- carbon (space group R-3m), biaxial ε_∥ = -3%, (0001) plane: LDA lowest ω_opt(Γ) (< 0 if imaginary) 15.52 cm^-1
- LiSbO2 (space group P4mm): rev-vdW-DF2 lowest ω_opt(Γ) (< 0 if imaginary) 246.7 cm^-1
- GeSi2 (space group I-4m2): GFN1-xTB (tight binding) lowest ω_opt(Γ) (< 0 if imaginary) 82.54 cm^-1
- PtSn3S5Se3 (space group Pm): MACE-MPA-0+D3(BJ) (machine-learned potential) lowest ω_opt(Γ) (< 0 if imaginary) 25.40 cm^-1
- SnSSe, 2D sheet: PBEsol lowest ω_opt(Γ) (< 0 if imaginary) -104.5 cm^-1
- CdZnS2 (space group P-4m2): PW91 lowest ω_opt(Γ) (< 0 if imaginary) 69.73 cm^-1
- In4AlP5 (space group R3m): GFN1-xTB (tight binding) lowest ω_opt(Γ) (< 0 if imaginary) 34.82 cm^-1
- SrHgPI (space group Pmm2): r2SCAN+D3(BJ)-ATM lowest ω_opt(Γ) (< 0 if imaginary) 41.07 cm^-1